DFT results

Crystal, Symmetry, Case, Functional, Remark, Result
α-cristobalite SiO2(101) with 4.9 single silanols per nm², -, "gain peak (mostly the O-H stretch of hydrogen-bonded OH bonded to Si; the lower in wavenumber of 2 such) in the infrared difference spectrum (after less before, reacting groups only, field normal to the surface, 20 cm-1 line width) of the step O-H* + SiMe3(OEt) → O-SiMe2(OEt)* + CH4, 1.6 nm² cell", r2SCAN+rVV10, such values missed their lab check in r2SCAN+rVV10; the product may have lower forms, ω_harm 3434 cm⁻¹
HfO2, Pca21, "C on O's site next to interstitial H, charge +1, at a 3-fold site of O, C1 symmetry, local vibrational mode: the 2nd highest of 4, a bend or wag of H across its bond to C", PBEsol at r2SCAN's lattice, -, harmonic vibrational wavenumber 1184 cm⁻¹
"Si(100)-(2×1), with one H on each dimer atom", -, "gain peak (mostly the antisymmetric N-C stretch of CH2 bonded to C and N; the higher in wavenumber of 2 such) in the infrared difference spectrum (after less before, reacting groups only, field normal to the surface, 20 cm-1 line width) of the step Si-H* + Hf(NEt2)4 → Si-Hf(NEt2)3* + HNEt2, 1.2 nm² cell", r2SCAN+rVV10, the product may have lower forms, ω_harm 1223 cm⁻¹
"β-Si3N4(0001) (NH2: 6.0 nm⁻², NH: 6.0 nm⁻²)", -, "band of the wag of NH2 bonded to Si (mixed with the bend of NH bonded to two Si; one mode per cell) at the reacting site after the step Ru(chd)(CO)3 → Ru(chd)(CO)2* + CO (chd = 1,3-cyclohexadiene), lateral cell size 1.5 nm²", rev-vdW-DF2, "such values missed their lab check in r2SCAN+rVV10; the product may have lower forms; less sure, as it couples to atoms that were held", ω_harm 700 cm⁻¹